Calculated properties

solid Hf(C9H18NO)3(NMe2) (C9H18NO has SMILES CC(C)(C)N=C([O-])C(C)(C)C), disordered molecular solid treated as ordered, P21/c symmetry, primitive cell of 4 formula units, packing assumed from the corresponding zirconium compound; rev-vdW-DF2; mean Hf-O bond length 2.084 Å; mean Hf-N bond length 2.220 Å; shortest intermolecular H-H contact 2.18 Å; shortest intermolecular C-H contact 2.81 Å; shortest intermolecular C-C contact 3.54 Å